In-Ga-O in the amorphous phase (In:Ga at. ratio 1:5), O atom (bonded to 3 Ga at 1.84 to 1.98 Å) (the highest in coupling of 4 such), defect-free, quenched sample 1 / r²SCAN (remark: such values missed their lab check; a learned potential made the glass) / quadrupole coupling C_Q of ¹⁷O: 6.25 MHz / field-gradient asymmetry η: 0.23
amorphous-phase La2Si2O7, reaction Si-O + H2O → Si-OH + H-O of one molecule with one Si-O bond, lowest found in a search over such bonds / rev-vdW-DF2 on r²SCAN+rVV10 geometries (remark: the same calculation in r2SCAN+rVV10 missed its lab check on reaction energies; a learned potential made the glass; the search is unsure in glasses with a metal) / reaction energy (from the free gas and the empty glass, negative if favourable): -1.16 eV
a-InGaZnO4 model prepared by cooling at 270 K/ps, Ga atom (neighbours O at 1.83, 1.85 and 1.86 Å; H at 1.64 Å; nearest metal Zn at 2.83 Å; 1.64 Å from the defect) at an O vacancy holding two H (charge 0; as two H on metals; the missing O was bonded to 2 In, 1 Ga and 1 Zn; nearest metals Ga at 1.8 Å, In at 2.2 Å, In at 2.3 Å, Zn at 2.3 Å and In at 3.6 Å) / HSE06 ΔSCF on r²SCAN geometries (remark: not checked against measurements; a learned potential made the glass) / core-level Ga 2p binding-energy shift (relative to its element's mean in the defect-free film): 0.06 eV
InAs (F-43m) with Si on 3.12% of the In sites (5.6×10²⁰ cm⁻³), periodic array of neutral dopants, at the undoped r2SCAN+rVV10 lattice, no spin-orbit coupling / LAK on r²SCAN geometries (remark: not checked against measurements) / Fermi level above the conduction band edge (undoped host with as many electrons in rigid bands): 1.183 eV / density of states at the Fermi level (undoped host with as many electrons in rigid bands): 3.2e+21 per eV per cm³
wurtzite GaN [P63mc], Pd on Ga's site, net spin 2 μB at charge -1 and 1 μB at charge -2 / HSE (remark: such energies were too low in their lab check) / vertical photoionization energy (electron release from charge -2): 0.77 eV / vertical emission energy if radiative (hole capture at charge -2): 2.44 eV
unsupported (-111) nanosheet comprising 6 cationic layers of m-HfO2 (P21/c), bare, doped with 1 N for O and 1 F for O per 44 Å² cell, dopants in the outermost cation layer / one-shot HSE06 on r²SCAN+rVV10 orbitals and geometries (remark: not checked against measurements; the k-mesh can miss a band edge) / ionisation energy (face near the dopants): 7.15 eV / ionisation energy (far face): 7.60 eV / electron affinity (face near the dopants): 1.77 eV / electron affinity (far face): 2.22 eV / theoretical band gap (counting any surface states): 5.4 eV
bare W(110) surface, reaction Hf(NMe2)4 → Hf(NMe2)3* + NMe2* (Hf(NMe2)4 = tetrakis(dimethylamido)hafnium) at a full inhibitor layer of hexanethiol (bound by HexSH → C6H13S* + ½ H2; 6.1 per nm²), less one molecule per cell,, 1.48 nm² cell, gas at 10 Pa / transition-state theory on optB88-vdW//r²SCAN+rVV10 (remark: not checked against measurements; from a constrained structure, not a true saddle; the reference layer relaxed to a lower form; with estimated vibrations) / log10 of the rate constant of the reaction from the adsorbed state in s⁻¹ (250 °C): -63.4
ScBr3 adsorbed on the Al/Sc-terminated Al3Sc(111) surface / optB88-vdW//rev-vdW-DF2 (remark: the same calculation in rev-vdW-DF2 missed its lab check) / adsorption energy (negative if bound): -3.29 eV / formation energy (against Sc(s), HBr(g) and H2(g)): -7.87 eV
a Si dangling bond (backed by two Si and one O) with added F near the interface of Al2O3 on Si(001), 0.6 Å into the Si from interface 1, the upper (001) face of Si against Al2O3 / HSE (remark: one site in one model) / net spin moment (charge state 0): 0.00 μB / length of the F atom's shortest bond, to Si (charge state 0): 1.601 Å / intrinsic atomic orbital (IAO) charge of the F atom (charge state 0): -0.52 e
diamond cubic Si [Fd-3m], Sb on Si's site next to interstitial H, net spin 0 μB at charge +2 and 1 μB at charge +1 / HISS (remark: one charge is never the lowest (negative U); the pair isn't bound at some charges; this method missed its lab check) / transition level above valence band (+2/+1): 0.89 eV / transition level below conduction band (+2/+1): 0.54 eV
the reaction Ru(C6H6)(tmm)* + O* → Ru(CH2C(CH)CH2)(C6H6)* + OH* on Ru(0001), tmm: trimethylenemethane / optB88-vdW//rev-vdW-DF2 (remark: this method puts whole depositions too far uphill) / reaction energy (each species adsorbed separately): -1.84 eV
Ba-doped polar orthorhombic HfO2 (Pca2₁) with Ba on 3.12% of cation sites and charge-compensating vacancies on 1.56% of O sites, (111) film at -2% biaxial strain, one quasi-random Hf31BaO63 cell, uniform polarization reversal through the tetragonal structure / DFT-LDA (remark: not checked against measurements; the tetragonal structure is no minimum here, so the path may pass by others) / switching barrier: 84.6 meV per formula unit / energy of the reversed state relative to the start, with the dopants left in place: 70.6 meV per formula unit / spontaneous polarization (half the charge switched along c): 56.0 μC/cm²
amorphous mixed oxide of indium, gallium and zinc in the atomic proportions 2:3:1, Ga atom (bonded to 4 O; 3.76 Å from the defect) at interstitial H (charge -1; as a hydroxyl; nearest metals Ga at 2.5 Å, In at 2.5 Å, Ga at 2.6 Å, Ga at 3.0 Å and Ga at 3.0 Å) / LAK on r²SCAN geometries (remark: such values missed their lab check; a learned potential made the glass; it may ionize in a larger cell; metals trap two of the electrons, and in HSE06 such forms are almost never as stable as charge +1) / quadrupole coupling C_Q of ⁷¹Ga: 11.2 MHz
dissociative electron attachment to gas-phase ZrCl3 yielding ZrCl2⁻ + Cl / B2GP-PLYP-D3(BJ)//ωB97X-D3(BJ) (remark: not checked against measurements) / thermochemical threshold energy at 0 K: 3.82 eV
Rh [Fm-3m], interstitial B, most stable site, B next to 6 Rh, B taken from α-rhombohedral B / PBEsol on rescaled r²SCAN geometries (remark: the same calculation in r2SCAN missed its lab check on heats of solution) / solution energy (without zero-point energy): -0.13 eV
Si-C bond-breaking step in wet etching of low-k SiCOH (modeled by the Si(OH)3-CH3 cluster) by aqueous NH2O⁻, 3 further explicit waters, etchant at 1 mol/L, associative path / ωB97M-V/SMD//B3LYP-D4 (remark: this method missed its lab check) / Gibbs energy of the reactant complex relative to the separated reactants (25 °C): -12.1 kJ/mol / Gibbs energy of the first transition state relative to the separated reactants (Si-O forms, 25 °C): 25.4 kJ/mol / Gibbs energy of the intermediate relative to the separated reactants (adduct, 25 °C): 17.3 kJ/mol / Gibbs energy of the second transition state relative to the separated reactants (Si-C breaks and H transfer, 25 °C): 124.1 kJ/mol / Gibbs energy of the product complex relative to the separated reactants (25 °C): -94.9 kJ/mol